Task: estimate the transition-state theory on HSE06-D3(BJ)//r2SCAN+rVV10 result for the reaction Ga(CH3)2* + H* → GaCH3* + CH4(g) (elimination from an adsorbed fragment; the group's CH3 leaves with the other site's H, and its Ga atom bonds to that site) at neighbouring atoms of two dimers in one row (Si-Ga(CH3)2 and Si-H) on otherwise saturated H/Si(001)-(2×1) surface (2.36 nm² surface cell) (remark: not checked against measurements).
Answer: base-10 logarithm of the rate constant in s⁻¹ for crossing the activation barrier at 400 °C -1.8, base-10 logarithm of the rate constant in s⁻¹ for crossing the activation barrier at 600 °C 1.4, base-10 logarithm of the rate constant in s⁻¹ for crossing the activation barrier at 800 °C 3.5 and base-10 logarithm of the rate constant in s⁻¹ for crossing the activation barrier at 1000 °C 4.9

Q: What does transition-state theory on r2SCAN+rVV10 give for the etch step (*N)3Si(NH2) + HF(g) + NH3(g) → (*N)3SiF + NH3(g) + NH3(g) (HF replacing NH2, with NH3 as the proton's relay) on β-Si3N4(10-10) with 4.5 NH2 and 4.5 NH per nm² (1.32 nm² cell) (remark: this method missed its lab check on barriers)?
A: The log10 of the rate constant in s⁻¹ for passage from the adsorbed state through the TS at 25 °C is 0.2, the log10 of the rate constant in s⁻¹ for passage from the adsorbed state through the TS at 250 °C is 6.2 and the log10 of the rate constant in s⁻¹ for passage from the adsorbed state through the TS at 600 °C is 9.5.

Q: What does transition-state theory on rev-vdW-DF2//r2SCAN+rVV10 give for the reaction NH2* + H* → NH* + H2(g) (elimination from an adsorbed fragment; the group's H leaves with the other site's H, and its N atom bonds to that site) at two bonded surface atoms (In-NH2 and N-H) on otherwise unpassivated InN(10-10) surface (surface cell area 1.61 nm²) (remark: not checked against measurements; a higher saddle may lie on the way; the surface rearranged as it relaxed)?
A: The log₁₀ of the first-order rate constant for barrier crossing at 400 °C, in s⁻¹ is -13.6, the log₁₀ of the first-order rate constant for barrier crossing at 550 °C, in s⁻¹ is -8.8 and the log₁₀ of the first-order rate constant for barrier crossing at 700 °C, in s⁻¹ is -5.4.

Q: What does transition-state theory on rev-vdW-DF2//r2SCAN+rVV10 give for the reaction SiH3* → SiH2* + H* (decomposition of an adsorbed fragment; the group's H moves to a surface Ge atom that is three or more bonds from its site, and its Si atom bonds to a surface Ge atom that is two bonds from its site) at the two atoms of one dimer (Ge-SiH3 and Sn-H) on otherwise clean Ge(001)-(2×1) surface (surface cell area 2.56 nm²) (remark: r2SCAN+rVV10 missed its lab check on barriers; a bare dimer is flat rather than buckled in some state; a spin crossing wasn't calculated; a structure isn't fully relaxed)?
A: The log₁₀ of the first-order rate constant for barrier crossing at 300 °C, in s⁻¹ is 1.4, the log₁₀ of the first-order rate constant for barrier crossing at 400 °C, in s⁻¹ is 3.1 and the log₁₀ of the first-order rate constant for barrier crossing at 500 °C, in s⁻¹ is 4.4.

Q: What does transition-state theory on ωB97M-V//r2SCAN+rVV10 give for the reaction O-H* + AlMe2(OiPr) → O-AlMe(OiPr)* + CH4 (first ligand exchange) on 2×1-reconstructed Ge(100) with OH and H sharing each dimer and no alternation of the OH side along the row (surface cell area 1.28 nm²) (remark: r2SCAN+rVV10 missed its lab check on barriers)?
A: The common logarithm of the rate constant in s⁻¹ for the adsorbed reactant to cross the barrier at 100 °C is -0.7, the common logarithm of the rate constant in s⁻¹ for the adsorbed reactant to cross the barrier at 200 °C is 2.3, the common logarithm of the rate constant in s⁻¹ for the adsorbed reactant to cross the barrier at 300 °C is 4.2 and the common logarithm of the rate constant in s⁻¹ for the adsorbed reactant to cross the barrier at 400 °C is 5.6.

Q: What does transition-state theory on RPBE//r2SCAN+rVV10 give for the reaction H* + H* → H2(g) (recombinative desorption) at two bonded surface atoms (Ga-H and As-H) on +1.5% in-plane-strained GaAs(110) with no spectator adsorbates (surface cell area 1.39 nm²) (remark: r2SCAN+rVV10 missed its lab check on barriers; a higher saddle may lie on the way)?
A: The log₁₀ of the first-order rate constant for barrier crossing at 400 °C, in s⁻¹ is 3.9, the log₁₀ of the first-order rate constant for barrier crossing at 550 °C, in s⁻¹ is 5.6 and the log₁₀ of the first-order rate constant for barrier crossing at 700 °C, in s⁻¹ is 6.8.

Q: What does transition-state theory on RPBE//r2SCAN+rVV10 give for the etch step *RuCl + *Cl → RuCl2(g) (the Ru is an adatom, and takes Cl from the terrace) on Ru(10-10) with 1.1 Cl per nm² on its terrace (0.92 nm² cell) (remark: not checked against measurements; its electronic state is in doubt; r2SCAN+rVV10's magnetism here may be an artefact; the products lie above the transition state; the saddle may be that of another motion)?
A: The log10 of the barrier-crossing rate constant in s⁻¹ at 25 °C is 5.9, the log10 of the barrier-crossing rate constant in s⁻¹ at 250 °C is 8.8 and the log10 of the barrier-crossing rate constant in s⁻¹ at 600 °C is 10.4.

Task: estimate the transition-state theory on r2SCAN+rVV10 result for the ligand transfer F* + AlCl(CH3)2 → CH3* + AlFCl(CH3), which hands CH3 to a top Ti atom (originally bonded to 4 O and 2 F) on fluorinated anatase TiO2(101) with an F coverage of 10.3 nm⁻² (surface unit cell of 1.16 nm²) (remark: this method missed its lab check on barriers; a higher saddle may lie on the way; its electronic state is in doubt; the path was followed in a higher electronic state; the products lie above the transition state).
Answer: lg(k/s⁻¹) at 150 °C, reactant already adsorbed 3.1, lg(k/s⁻¹) at 250 °C, reactant already adsorbed 4.6 and lg(k/s⁻¹) at 350 °C, reactant already adsorbed 5.5

Q: What does transition-state theory on rev-vdW-DF2//r2SCAN+rVV10 give for the reaction O-SiH2I* + OH → O-SiHI* + H2O (hydrogen abstraction by a radical; following O-H* + SiH2I2 → O-SiH2I* + HI; the grafted Si is bonded to one O of the surface) on α-cristobalite SiO2(101) with 4.9 single silanols per nm² (1.63 nm² cell) (remark: not checked against measurements; a lower path may exist; depends by tenths of an eV on whether the radical is hydrogen-bonded; depends on whether the radical takes a hydrogen bond; the saddle may be that of another motion)?
A: The lg(k/s⁻¹) for passage over the barrier from the adsorbed state at 100 °C is 10.5, the lg(k/s⁻¹) for passage over the barrier from the adsorbed state at 200 °C is 11.1, the lg(k/s⁻¹) for passage over the barrier from the adsorbed state at 300 °C is 11.5 and the lg(k/s⁻¹) for passage over the barrier from the adsorbed state at 400 °C is 11.8.

Q: What does transition-state theory on HSE06-D3(BJ)//r2SCAN+rVV10 give for the ligand transfer O* + BF3 → O-BF2* + F*, which hands F to a top Zn atom (originally bonded to 3 O) on bare wurtzite ZnO(10-10) (1.34 nm² cell) (remark: not checked against measurements; a higher saddle may lie on the way; the saddle covers only a later part of the step)?
A: The lg(k/s⁻¹) at 150 °C, reactant already adsorbed is 6.4, the lg(k/s⁻¹) at 250 °C, reactant already adsorbed is 7.7 and the lg(k/s⁻¹) at 350 °C, reactant already adsorbed is 8.6.

Q: What does transition-state theory on ωB97M-V//r2SCAN+rVV10 give for the ligand transfer F* + AlCl3 → Cl* + AlFCl2, which hands Cl to the added Al atom (originally bonded to 5 F) on α-AlF3(01-12) with one added AlF3 unit (1.92 nm² cell) (remark: r2SCAN+rVV10 missed its lab check on barriers; a higher saddle may lie on the way; a lower path may exist; the barrier may be largely the molecule's release from another site; the products lie above the transition state)?
A: The lg(k/s⁻¹) at 150 °C, reactant already adsorbed is -9.1, the lg(k/s⁻¹) at 250 °C, reactant already adsorbed is -4.7 and the lg(k/s⁻¹) at 350 °C, reactant already adsorbed is -1.7.

Task: estimate the transition-state theory on ωB97M-V//r2SCAN+rVV10 result for the etch step *GaF2 + HF(g) → *GaF2-F + H (on 1 P), where F is shared with Ga (HF splitting its H-F bond; once the site has reacted with 2 HF) on clean GaP(110) (surface unit cell of 1.25 nm²) (remark: not checked against measurements; a barrierless path may exist).
Answer: log10 of the kinetic constant in s⁻¹ for going from an intermediate over the transition state at 25 °C 4.2, log10 of the kinetic constant in s⁻¹ for going from an intermediate over the transition state at 250 °C 7.7 and log10 of the kinetic constant in s⁻¹ for going from an intermediate over the transition state at 600 °C 9.6

Q: What does transition-state theory on rev-vdW-DF2//r2SCAN+rVV10 give for the reaction O-TiCl3* + H2O → O-TiCl2(OH)* + HCl (co-reactant's ligand exchange; following O-H* + TiCl4 → O-TiCl3* + HCl; the grafted Ti is bonded to one O and two OH of the surface) on hydroxylated hexagonal-phase La2O3 (0001) (OH coverage = 10.0 nm⁻²) (surface cell area 1.20 nm²) (remark: r2SCAN+rVV10 missed its lab check on barriers; the barrier may be largely the molecule's release from another site; the products lie above the transition state)?
A: The common logarithm of the rate constant in s⁻¹ for the adsorbed reactant to cross the barrier at 400 °C is 7.5.

Task: estimate the transition-state theory on RPBE//r2SCAN+rVV10 result for the reaction O-AlEt2* + H2O → O-AlEt(OH)* + C2H6 (co-reactant's ligand exchange; following O-H* + AlEt3 → O-AlEt2* + C2H6; the grafted Al is bonded to two O of the surface) on hydroxylated monoclinic HfO2(001) surface bearing 7.6 bridging OH per nm² (1.06 nm² surface cell) (remark: r2SCAN+rVV10 missed its lab check on barriers; the barrier may be largely the molecule's release from another site).
Answer: lg(k/s⁻¹) for passage over the barrier from the adsorbed state at 400 °C 7.0

Q: What does transition-state theory on ωB97M-V//r2SCAN+rVV10 give for the ligand transfer F* + B(CH3)3 → CH3* + BF(CH3)2, which hands CH3 to a top Mg atom (originally bonded to 5 F) on MgF2(110) (1.58 nm² cell) (remark: r2SCAN+rVV10 missed its lab check on barriers; a lower path may exist; the products lie above the transition state)?
A: The lg(k/s⁻¹) at 150 °C, reactant already adsorbed is -13.0, the lg(k/s⁻¹) at 250 °C, reactant already adsorbed is -8.0 and the lg(k/s⁻¹) at 350 °C, reactant already adsorbed is -4.6.

Task: estimate the transition-state theory on r2SCAN+rVV10 result for the reaction S (adatom) + Ge (top layer) → S (top layer) + Ge (adatom) (an adatom's exchange into the top layer) on clean Ge(001) 2×1 (surface cell area 2.56 nm²) (remark: not checked against measurements).
Answer: log₁₀ of the first-order rate constant for barrier crossing at 300 °C, in s⁻¹ 3.1, log₁₀ of the first-order rate constant for barrier crossing at 400 °C, in s⁻¹ 4.7 and log₁₀ of the first-order rate constant for barrier crossing at 500 °C, in s⁻¹ 5.8

Q: What does transition-state theory on r2SCAN+rVV10 give for the reaction SiH2Cl* → SiHCl* + H* (decomposition of an adsorbed fragment; the group's H moves to a surface Si atom that is three or more bonds from its site, and its Si atom bonds to a surface Si atom that is two bonds from its site) at the two atoms of one dimer (Si-SiH2Cl and Si-Cl) on otherwise clean Si(001)-2×1 with one P atom replacing the atom at the nearest equivalent top site not bonded to the site (surface cell area 2.36 nm²) (remark: this method missed its lab check on barriers; a bare dimer is flat rather than buckled in some state; a lower path may exist; its electronic state is in doubt; the reference surface relaxed to a lower form)?
A: The log₁₀ of the first-order rate constant for barrier crossing at 400 °C, in s⁻¹ is 5.8, the log₁₀ of the first-order rate constant for barrier crossing at 600 °C, in s⁻¹ is 7.4, the log₁₀ of the first-order rate constant for barrier crossing at 800 °C, in s⁻¹ is 8.4 and the log₁₀ of the first-order rate constant for barrier crossing at 1000 °C, in s⁻¹ is 9.1.

Q: What does transition-state theory on ωB97M-V//r2SCAN+rVV10 give for the reaction C2H5* + H* → C2H6(g) (recombinative desorption) at two top atoms that face each other across a trough (In-C2H5 and Sb-H) on otherwise unpassivated InSb(110) surface (surface cell area 1.80 nm²) (remark: r2SCAN+rVV10 missed its lab check on barriers)?
A: The log₁₀ of the first-order rate constant for barrier crossing at 300 °C, in s⁻¹ is 2.3, the log₁₀ of the first-order rate constant for barrier crossing at 400 °C, in s⁻¹ is 3.8 and the log₁₀ of the first-order rate constant for barrier crossing at 500 °C, in s⁻¹ is 4.9.

Task: estimate the transition-state theory on rev-vdW-DF2//r2SCAN+rVV10 result for the reaction MoOCl4 → MoOCl3* + Cl* (dissociative adsorption) on clean Al(111) (surface cell area 1.10 nm²) (remark: r2SCAN+rVV10 missed its lab check on barriers; a lower path may exist; a structure isn't fully relaxed; the saddle may be that of another motion).
Answer: common logarithm of the rate constant in s⁻¹ for the adsorbed reactant to cross the barrier at 100 °C 11.8, common logarithm of the rate constant in s⁻¹ for the adsorbed reactant to cross the barrier at 200 °C 11.9, common logarithm of the rate constant in s⁻¹ for the adsorbed reactant to cross the barrier at 300 °C 12.0 and common logarithm of the rate constant in s⁻¹ for the adsorbed reactant to cross the barrier at 400 °C 12.1

Q: What does transition-state theory on HSE06-D3(BJ)//r2SCAN+rVV10 give for the reaction C(CH3)3* → H* + CH2C(CH3)2(g) (β-hydride elimination; the group's β H atom goes to a surface P atom that is bonded to its site) at the two atoms of one dimer (In-C(CH3)3 and bare P) on otherwise bare InP(001)(2×4) mixed-dimer surface (surface cell area 2.77 nm²) (remark: not checked against measurements)?
A: The log₁₀ of the first-order rate constant for barrier crossing at 400 °C, in s⁻¹ is 4.9, the log₁₀ of the first-order rate constant for barrier crossing at 550 °C, in s⁻¹ is 6.3 and the log₁₀ of the first-order rate constant for barrier crossing at 700 °C, in s⁻¹ is 7.4.

Q: What does transition-state theory on RPBE//r2SCAN+rVV10 give for the reaction O-H* + O-Ta(NMe2)4* → (O)2Ta(NMe2)3* + HNMe2 (later ligand exchange; following O-H* + Ta(NMe2)5 → O-Ta(NMe2)4* + HNMe2; the grafted Ta is bonded to one O of the surface) on hydroxylated α-Al2O3(0001), with 15.3 bridging OH per nm² (1.37 nm² cell) (remark: r2SCAN+rVV10 missed its lab check on barriers; a lower path may exist)?
A: The base-10 logarithm of the rate constant in s⁻¹ for crossing the activation barrier at 100 °C is 1.1, the base-10 logarithm of the rate constant in s⁻¹ for crossing the activation barrier at 200 °C is 3.6, the base-10 logarithm of the rate constant in s⁻¹ for crossing the activation barrier at 300 °C is 5.3 and the base-10 logarithm of the rate constant in s⁻¹ for crossing the activation barrier at 400 °C is 6.4.

Task: estimate the transition-state theory on r2SCAN+rVV10 result for the ligand transfer F* + AlH(CH3)2 → H* + AlF(CH3)2, which hands H to a top Hf atom (originally bonded to 6 F) on amorphous-phase HfF4 (surface unit cell of 1.39 nm²) (remark: this method missed its lab check on barriers; a lower path may exist; one site of one small amorphous model; the barrier may be largely the molecule's release from another site; the products lie above the transition state).
Answer: lg(k/s⁻¹) at 150 °C, reactant already adsorbed -0.7, lg(k/s⁻¹) at 250 °C, reactant already adsorbed 1.8 and lg(k/s⁻¹) at 350 °C, reactant already adsorbed 3.5

Task: estimate the transition-state theory on rev-vdW-DF2//r2SCAN+rVV10 result for the reaction Ge2H6(g) → Ge2H5* + H* (dissociative adsorption) at neighbouring atoms of two dimers in one row (bare Ge and bare Ge) on clean Si(001) 2×1 (surface cell area 2.36 nm²) (remark: r2SCAN+rVV10 missed its lab check on barriers).
Answer: common logarithm of the rate constant in s⁻¹ for the adsorbed reactant to cross the barrier at 800 °C 9.5 and common logarithm of the rate constant in s⁻¹ for the adsorbed reactant to cross the barrier at 1000 °C 9.8

Q: What does transition-state theory on rev-vdW-DF2//r2SCAN+rVV10 give for the reaction Co(C5H5)(CO)* → Co(C5H5)* + CO* (further dissociation; following CoCp(CO)2 → Co(C5H5)(CO)* + CO*; the grafted Co is bonded to four W of the surface) on bare W(110) (1.13 nm² cell) (remark: not checked against measurements; its electronic state is in doubt)?
A: The log₁₀ of the first-order rate constant for barrier crossing at 100 °C, in s⁻¹ is 7.0, the log₁₀ of the first-order rate constant for barrier crossing at 200 °C, in s⁻¹ is 8.3, the log₁₀ of the first-order rate constant for barrier crossing at 300 °C, in s⁻¹ is 9.2 and the log₁₀ of the first-order rate constant for barrier crossing at 400 °C, in s⁻¹ is 9.8.

Task: estimate the transition-state theory on r2SCAN+rVV10 result for the reaction O-H* + O-GaEt2* → (O)2GaEt* + C2H6 (later ligand exchange; following O-H* + GaEt3 → O-GaEt2* + C2H6; the grafted Ga is bonded to one O and one OH of the surface) on hydroxylated bixbyite In2O3(111), with 3.4 bridging OH per nm² (1.78 nm² cell) (remark: this method missed its lab check on barriers; a lower path may exist).
Answer: log₁₀ of the first-order rate constant for barrier crossing at 100 °C, in s⁻¹ -9.0, log₁₀ of the first-order rate constant for barrier crossing at 200 °C, in s⁻¹ -4.2, log₁₀ of the first-order rate constant for barrier crossing at 300 °C, in s⁻¹ -1.1 and log₁₀ of the first-order rate constant for barrier crossing at 400 °C, in s⁻¹ 1.1

Q: What does transition-state theory on RPBE//r2SCAN+rVV10 give for the reaction BH3 → BH2* + H* (dissociative adsorption) on bare cubic TaN(100), distorted (1.54 nm² cell) (remark: r2SCAN+rVV10 missed its lab check on barriers; its electronic state is in doubt; the ideal slab's distortion is peculiar to this cell)?
A: The common logarithm of the rate constant in s⁻¹ for the adsorbed reactant to cross the barrier at 100 °C is 4.3, the common logarithm of the rate constant in s⁻¹ for the adsorbed reactant to cross the barrier at 200 °C is 6.2, the common logarithm of the rate constant in s⁻¹ for the adsorbed reactant to cross the barrier at 300 °C is 7.6 and the common logarithm of the rate constant in s⁻¹ for the adsorbed reactant to cross the barrier at 400 °C is 8.5.

Task: estimate the transition-state theory on rev-vdW-DF2//r2SCAN+rVV10 result for the etch step *OH + *OH → *O + H2O(g) (H2O forming from OH and a neighbouring OH; once the site has reacted with 2 HCl) on uncovered monoclinic ZrO2 (-111) (surface unit cell of 1.33 nm²) (remark: not checked against measurements; the initial surface may have a lower form; the products lie above the transition state).
Answer: log10 of the barrier-crossing rate constant in s⁻¹ at 25 °C -9.7, log10 of the barrier-crossing rate constant in s⁻¹ at 250 °C 0.2 and log10 of the barrier-crossing rate constant in s⁻¹ at 600 °C 5.4

Task: estimate the transition-state theory on r2SCAN+rVV10 result for the reaction SiH2Cl2 → SiH2Cl* + Cl* (dissociative adsorption) on clean Au(111) (surface cell area 1.16 nm²) (remark: this method missed its lab check on barriers; a lower path may exist).
Answer: common logarithm of the rate constant in s⁻¹ for the adsorbed reactant to cross the barrier at 300 °C 2.7 and common logarithm of the rate constant in s⁻¹ for the adsorbed reactant to cross the barrier at 400 °C 4.1

Q: What does transition-state theory on r2SCAN+rVV10 give for the reaction N-H* + Ti(OiPr)4 → N-Ti(OiPr)3* + iPrOH (first ligand exchange) on (10-10) surface of AlN with one NH2 group on each outermost aluminum atom and one hydrogen atom on each outermost nitrogen atom (0.93 nm² surface cell) (remark: this method missed its lab check on barriers; crowded by its periodic images; the products lie above the transition state)?
A: The lg(k/s⁻¹) for passage over the barrier from the adsorbed state at 100 °C is 5.2, the lg(k/s⁻¹) for passage over the barrier from the adsorbed state at 200 °C is 6.7, the lg(k/s⁻¹) for passage over the barrier from the adsorbed state at 300 °C is 7.6 and the lg(k/s⁻¹) for passage over the barrier from the adsorbed state at 400 °C is 8.3.

Task: estimate the transition-state theory on HSE06-D3(BJ)//r2SCAN+rVV10 result for the ligand transfer F* + Al(C2H5)3 → C2H5* + AlF(C2H5)2, which hands C2H5 to a top La atom (originally bonded to 9 F) on LaF3(0001) surface (surface unit cell of 1.33 nm²) (remark: r2SCAN+rVV10 missed its lab check on barriers; a higher saddle may lie on the way; a lower path may exist; the products lie above the transition state).
Answer: lg(k/s⁻¹) at 150 °C, reactant already adsorbed -6.8, lg(k/s⁻¹) at 250 °C, reactant already adsorbed -3.1 and lg(k/s⁻¹) at 350 °C, reactant already adsorbed -0.6

Q: What does transition-state theory on HSE06-D3(BJ)//r2SCAN+rVV10 give for the etch step *SnF2 + *O + HF(g) + HF(g) → *SnF2-F + *O-H + HF(g) (HF splitting its H-F bond over SnF2 and O, with a second HF as the proton's relay) on SnO2(110) (rutile) with a fluorinated surface of 4.7 terminal and 4.7 bridging F per square nanometre (initial Sn coordination: O at 2.02, O at 2.02, O at 2.03, O at 2.03, F at 2.08, F at 2.08 Å, lateral cell area 1.29 nm²) (remark: not checked against measurements; sensitive to the slab's thickness; the products lie above the transition state)?
A: The log10 of the rate constant in s⁻¹ for passage from the adsorbed state through the TS at 25 °C is -9.0, the log10 of the rate constant in s⁻¹ for passage from the adsorbed state through the TS at 250 °C is -0.3 and the log10 of the rate constant in s⁻¹ for passage from the adsorbed state through the TS at 600 °C is 4.3.

Task: estimate the transition-state theory on HSE06-D3(BJ)//r2SCAN+rVV10 result for the reaction In(CH3)2* + H* → InCH3* + CH4(g) (elimination from an adsorbed fragment; the group's CH3 leaves with the other site's H) at two bonded surface atoms (Ga-H and N-In(CH3)2) on otherwise unpassivated GaN(10-10) surface (surface cell area 1.32 nm²) (remark: not checked against measurements; the surface rearranged as it relaxed).
Answer: log₁₀ of the first-order rate constant for barrier crossing at 700 °C, in s⁻¹ 0.4, log₁₀ of the first-order rate constant for barrier crossing at 900 °C, in s⁻¹ 2.6 and log₁₀ of the first-order rate constant for barrier crossing at 1100 °C, in s⁻¹ 4.2